Relaxed structures from a DFT study of these cases:
- triangular 15-atom Cu islands on the (111) surface of Cu (Fm-3m); unreconstructed, one layer high on the crystal's own sites, 6×6 cell, one bounded by A steps (square microfacets) and one by B steps (triangular microfacets)
- a triangular 15-atom Cu island on the (111) surface of Cu (Fm-3m); unreconstructed, one layer high on the crystal's own sites, 6×6 cell

They can include metastable forms, forms that only their symmetry keeps from distorting, and reference structures, such as a clean host or a free molecule. Many lattices were held, and may come from another functional.

A slab (159 Cu atoms), relaxed in PBEsol with the first 72 atoms held:
159
Lattice="15.1441 0 0 7.5721 13.1152 0 0 0 20.2" pbc="T T F"
Cu 0 0 5.509
Cu 2.524 0 5.509
Cu 5.048 0 5.509
Cu 7.572 0 5.509
Cu 10.096 0 5.509
Cu 12.62 0 5.509
Cu 1.262 2.186 5.509
Cu 3.786 2.186 5.509
Cu 6.31 2.186 5.509
Cu 8.834 2.186 5.509
Cu 11.358 2.186 5.509
Cu 13.882 2.186 5.509
Cu 2.524 4.372 5.509
Cu 5.048 4.372 5.509
Cu 7.572 4.372 5.509
Cu 10.096 4.372 5.509
Cu 12.62 4.372 5.509
Cu 15.144 4.372 5.509
Cu 3.786 6.558 5.509
Cu 6.31 6.558 5.509
Cu 8.834 6.558 5.509
Cu 11.358 6.558 5.509
Cu 13.882 6.558 5.509
Cu 16.406 6.558 5.509
Cu 5.048 8.743 5.509
Cu 7.572 8.743 5.509
Cu 10.096 8.743 5.509
Cu 12.62 8.743 5.509
Cu 15.144 8.743 5.509
Cu 17.668 8.743 5.509
Cu 6.31 10.929 5.509
Cu 8.834 10.929 5.509
Cu 11.358 10.929 5.509
Cu 13.882 10.929 5.509
Cu 16.406 10.929 5.509
Cu 18.93 10.929 5.509
Cu 1.262 0.729 7.57
Cu 3.786 0.729 7.57
Cu 6.31 0.729 7.57
Cu 8.834 0.729 7.57
Cu 11.358 0.729 7.57
Cu 13.882 0.729 7.57
Cu 2.524 2.914 7.57
Cu 5.048 2.914 7.57
Cu 7.572 2.914 7.57
Cu 10.096 2.914 7.57
Cu 12.62 2.914 7.57
Cu 15.144 2.914 7.57
Cu 3.786 5.1 7.57
Cu 6.31 5.1 7.57
Cu 8.834 5.1 7.57
Cu 11.358 5.1 7.57
Cu 13.882 5.1 7.57
Cu 16.406 5.1 7.57
Cu 5.048 7.286 7.57
Cu 7.572 7.286 7.57
Cu 10.096 7.286 7.57
Cu 12.62 7.286 7.57
Cu 15.144 7.286 7.57
Cu 17.668 7.286 7.57
Cu 6.31 9.472 7.57
Cu 8.834 9.472 7.57
Cu 11.358 9.472 7.57
Cu 13.882 9.472 7.57
Cu 16.406 9.472 7.57
Cu 18.93 9.472 7.57
Cu 7.572 11.658 7.57
Cu 10.096 11.658 7.57
Cu 12.62 11.658 7.57
Cu 15.144 11.658 7.57
Cu 17.668 11.658 7.57
Cu 20.192 11.658 7.57
Cu 2.527 1.459 9.625
Cu 5.045 1.459 9.625
Cu 7.576 1.462 9.604
Cu 10.1 1.466 9.606
Cu 12.616 1.466 9.606
Cu 15.14 1.462 9.604
Cu 3.786 3.64 9.625
Cu 6.307 3.642 9.615
Cu 8.835 3.639 9.607
Cu 11.358 3.637 9.61
Cu 13.881 3.639 9.607
Cu 16.409 3.642 9.615
Cu 5.054 5.83 9.604
Cu 7.569 5.831 9.607
Cu 10.097 5.829 9.595
Cu 12.62 5.829 9.595
Cu 15.147 5.831 9.607
Cu 17.662 5.83 9.604
Cu 6.32 8.013 9.606
Cu 8.829 8.018 9.61
Cu 11.358 8.014 9.595
Cu 13.887 8.018 9.61
Cu 16.396 8.013 9.606
Cu 18.93 8.012 9.598
Cu 7.578 10.193 9.606
Cu 10.093 10.202 9.607
Cu 12.624 10.202 9.607
Cu 15.138 10.193 9.606
Cu 17.665 10.199 9.587
Cu 20.195 10.199 9.587
Cu 8.836 12.381 9.604
Cu 11.358 12.39 9.615
Cu 13.88 12.381 9.604
Cu 16.404 12.388 9.598
Cu 18.93 12.39 9.587
Cu 21.456 12.388 9.598
Cu 0.015 0.008 11.605
Cu 7.557 0.008 11.605
Cu 10.099 0.024 11.605
Cu 12.617 0.024 11.605
Cu 7.584 4.378 11.632
Cu 10.1 4.39 11.635
Cu 12.616 4.39 11.635
Cu 15.133 4.378 11.632
Cu 3.786 6.541 11.605
Cu 8.852 6.552 11.635
Cu 11.358 6.558 11.634
Cu 13.865 6.552 11.635
Cu 5.07 8.734 11.605
Cu 10.109 8.731 11.635
Cu 12.607 8.731 11.635
Cu 17.646 8.734 11.605
Cu 6.329 10.915 11.605
Cu 11.358 10.916 11.632
Cu 16.387 10.915 11.605
Cu 18.93 10.929 11.605
Cu 3.786 2.186 11.718
Cu 6.306 2.209 11.672
Cu 8.839 2.224 11.683
Cu 11.358 2.229 11.701
Cu 13.877 2.224 11.683
Cu 16.41 2.209 11.672
Cu 5.066 4.357 11.672
Cu 17.65 4.357 11.672
Cu 6.345 6.543 11.683
Cu 16.371 6.543 11.683
Cu 7.61 8.722 11.701
Cu 15.106 8.722 11.701
Cu 8.864 10.906 11.683
Cu 13.852 10.906 11.683
Cu 10.118 13.107 11.672
Cu 12.599 13.107 11.672
Cu 1.159 0.669 13.557
Cu 6.413 0.669 13.557
Cu 8.874 0.662 13.602
Cu 11.358 0.654 13.602
Cu 13.842 0.662 13.602
Cu 3.786 5.219 13.557
Cu 5.011 7.354 13.602
Cu 17.706 7.354 13.602
Cu 6.245 9.51 13.602
Cu 16.471 9.51 13.602
Cu 7.495 11.657 13.602
Cu 15.221 11.657 13.602
Cu 18.93 9.497 13.661
Cu 17.689 11.646 13.661
Cu 20.171 11.646 13.661

A slab (159 Cu atoms), relaxed in PBEsol with the first 72 atoms held:
159
Lattice="15.1441 0 0 7.5721 13.1152 0 0 0 20.2" pbc="T T F"
Cu 0 0 5.509
Cu 2.524 0 5.509
Cu 5.048 0 5.509
Cu 7.572 0 5.509
Cu 10.096 0 5.509
Cu 12.62 0 5.509
Cu 1.262 2.186 5.509
Cu 3.786 2.186 5.509
Cu 6.31 2.186 5.509
Cu 8.834 2.186 5.509
Cu 11.358 2.186 5.509
Cu 13.882 2.186 5.509
Cu 2.524 4.372 5.509
Cu 5.048 4.372 5.509
Cu 7.572 4.372 5.509
Cu 10.096 4.372 5.509
Cu 12.62 4.372 5.509
Cu 15.144 4.372 5.509
Cu 3.786 6.558 5.509
Cu 6.31 6.558 5.509
Cu 8.834 6.558 5.509
Cu 11.358 6.558 5.509
Cu 13.882 6.558 5.509
Cu 16.406 6.558 5.509
Cu 5.048 8.743 5.509
Cu 7.572 8.743 5.509
Cu 10.096 8.743 5.509
Cu 12.62 8.743 5.509
Cu 15.144 8.743 5.509
Cu 17.668 8.743 5.509
Cu 6.31 10.929 5.509
Cu 8.834 10.929 5.509
Cu 11.358 10.929 5.509
Cu 13.882 10.929 5.509
Cu 16.406 10.929 5.509
Cu 18.93 10.929 5.509
Cu 1.262 0.729 7.57
Cu 3.786 0.729 7.57
Cu 6.31 0.729 7.57
Cu 8.834 0.729 7.57
Cu 11.358 0.729 7.57
Cu 13.882 0.729 7.57
Cu 2.524 2.914 7.57
Cu 5.048 2.914 7.57
Cu 7.572 2.914 7.57
Cu 10.096 2.914 7.57
Cu 12.62 2.914 7.57
Cu 15.144 2.914 7.57
Cu 3.786 5.1 7.57
Cu 6.31 5.1 7.57
Cu 8.834 5.1 7.57
Cu 11.358 5.1 7.57
Cu 13.882 5.1 7.57
Cu 16.406 5.1 7.57
Cu 5.048 7.286 7.57
Cu 7.572 7.286 7.57
Cu 10.096 7.286 7.57
Cu 12.62 7.286 7.57
Cu 15.144 7.286 7.57
Cu 17.668 7.286 7.57
Cu 6.31 9.472 7.57
Cu 8.834 9.472 7.57
Cu 11.358 9.472 7.57
Cu 13.882 9.472 7.57
Cu 16.406 9.472 7.57
Cu 18.93 9.472 7.57
Cu 7.572 11.658 7.57
Cu 10.096 11.658 7.57
Cu 12.62 11.658 7.57
Cu 15.144 11.658 7.57
Cu 17.668 11.658 7.57
Cu 20.192 11.658 7.57
Cu 5.047 1.448 9.597
Cu 7.573 1.448 9.597
Cu 2.516 1.453 9.597
Cu 10.104 1.453 9.597
Cu 12.626 1.454 9.607
Cu 15.139 1.454 9.607
Cu 3.777 3.647 9.597
Cu 6.31 3.643 9.598
Cu 8.843 3.647 9.597
Cu 11.359 3.641 9.604
Cu 13.882 3.632 9.621
Cu 16.405 3.641 9.604
Cu 5.04 5.834 9.597
Cu 7.58 5.834 9.597
Cu 10.098 5.83 9.602
Cu 12.618 5.825 9.609
Cu 15.146 5.825 9.609
Cu 17.666 5.83 9.602
Cu 6.31 8.024 9.597
Cu 8.833 8.017 9.604
Cu 11.354 8.015 9.609
Cu 13.882 8.015 9.601
Cu 16.41 8.015 9.609
Cu 18.931 8.017 9.604
Cu 7.572 10.207 9.607
Cu 10.087 10.206 9.621
Cu 12.618 10.205 9.609
Cu 15.146 10.205 9.609
Cu 17.678 10.206 9.621
Cu 20.193 10.207 9.607
Cu 8.828 12.384 9.607
Cu 11.356 12.386 9.604
Cu 13.882 12.384 9.602
Cu 16.408 12.386 9.604
Cu 18.936 12.384 9.607
Cu 21.454 12.387 9.617
Cu 3.781 2.183 11.594
Cu 6.31 2.178 11.611
Cu 8.839 2.183 11.594
Cu 11.4 2.218 11.639
Cu 16.364 2.218 11.639
Cu 5.041 4.376 11.611
Cu 7.579 4.376 11.611
Cu 6.31 6.563 11.594
Cu 13.882 6.565 11.636
Cu 12.627 8.74 11.636
Cu 15.137 8.74 11.636
Cu 7.621 8.764 11.639
Cu 20.143 8.764 11.639
Cu 10.103 13.063 11.639
Cu 17.662 13.063 11.639
Cu 13.882 2.177 11.697
Cu 10.144 4.406 11.654
Cu 12.636 4.385 11.657
Cu 15.128 4.385 11.657
Cu 17.62 4.406 11.654
Cu 8.888 6.582 11.654
Cu 11.38 6.57 11.658
Cu 16.384 6.57 11.658
Cu 18.876 6.582 11.654
Cu 10.115 8.751 11.657
Cu 17.649 8.751 11.657
Cu 8.827 10.934 11.697
Cu 11.362 10.909 11.657
Cu 13.882 10.904 11.658
Cu 16.403 10.909 11.657
Cu 18.938 10.934 11.697
Cu 21.454 10.94 11.671
Cu 12.626 13.056 11.654
Cu 15.138 13.056 11.654
Cu 20.201 13.11 11.671
Cu 22.707 13.11 11.671
Cu 1.372 0.792 13.54
Cu 11.248 0.792 13.54
Cu 6.31 9.345 13.54
Cu 3.826 0.786 13.594
Cu 6.31 0.784 13.599
Cu 8.794 0.786 13.594
Cu 2.594 2.921 13.594
Cu 10.026 2.921 13.594
Cu 3.834 5.073 13.599
Cu 8.786 5.073 13.599
Cu 5.078 7.222 13.594
Cu 7.542 7.222 13.594
Cu 5.066 2.925 13.664
Cu 7.554 2.925 13.664
Cu 6.31 5.079 13.664
